DFT results

Compound & Space group & Case & Functional & Remark & Result \\
\hline
Y2Ti2O5S2 & I4/mmm & - & PET-OMAD-S (machine-learned potential) & - & atomic volume 14.5 Å3/atom \\
Mg-Zn-Al compound Mg$_{5}$Zn$_{4}$Al$_{4}$ & #87 & (101) surface plane, 7.6 Å thin film & PBEsol+D3(BJ) & - & workfunction 3.93 eV \\
(010) LaCO surface & #12 & 4.0 Å thin film & LDA & - & conduction band minimum below the vacuum level 1.67 eV \\
Ag-Al compound Ag$_{2}$Al & #15 & (100) surface plane, 14.2 Å thin film & r2SCAN+D3(BJ) & doubtful: it includes the strain energy of another functional's geometry & surface energy γ 1.42 J/m² \\
(010) Mo$_{2}$AsS$_{2}$ surface & #11 & 4.7 Å thin film & HSE06 & doubtful & workfunction 4.42 eV \\
barium vanadium ruthenium oxide (BaVRuO$_{6}$) & #149 & (11-20) surface plane, 10.2 Å thin film & r²SCAN & not the ground state & conduction band minimum below the vacuum level 4.78 eV \\
Cs-Na-Tl-Bi compound CsNaTlBi & #160 & tin replacing bismuth (SnBi), on 1 of 8 sublattice sites & PBEsol & doubtful: the moment doesn't fit the electron count, so bands are partly filled on this k-mesh & calculated width of the largest electronic gap close to E$_{F}$ 0.308 eV; calculated highest occupied to lowest unoccupied eigenvalue gap 0.000 eV \\
La2Ni4AgSb3 & P-4m2 & - & PBEsol & - & atomic volume 19.2 Å3/atom \\
Mg$_{5}$ZnS$_{5}$Se & #146 & - & SOGGA11-X & - & calculated bandgap energy 5.98 eV \\
Ga4PAsSb2 & I-4 & N substituting for P, 1 in 4 & r²SCAN & - & energy of substitution 1.34 eV \\
copper bismuth oxide (CuBiO$_{3}$) & - & (001)-cut slab, around 13 Å in thickness, indices relative to the ordered structure's axes & PBEsol+D3(BJ) & - & calculated minimum direct band gap 0.317 eV \\
Hf-Zr-Zn compound HfZr$_{2}$Zn$_{3}$ & #123 & (101) surface plane, 12.4 Å thin film & r2SCAN+rVV10 & - & D(E) averaged from about 0.2 eV below to about 0.2 eV above E$_{F}$ 0.772 states/eV per atom \\
ThCs$_2$Br$_5$I & I4mm, tetragonal & point defect I$_{\mathrm{i}}^{×}$, 36-site supercell & r²SCAN & - & total spin magnetic moment of the cell 1 μB; largest local magnetic moment (spin contribution) 0.578 μB \\
LaCu2O4 & I41/a & - & PBEsol & - & E$_{form}$ -1.72 eV atom⁻¹ \\
PbCdZn2Se4 & I-4 & (100) surface, 12.2 Å film & r²SCAN & doubtful: the cells may differ in a second way, such as a distortion that only some of them made, so their differences needn't come from the stated change & calculated bandgap energy 1.10 eV \\
(010) Cu$_{2}$SiSeTe$_{2}$ surface & #36 & 7.0 Å thin film & PBEsol & - & workfunction 4.74 eV \\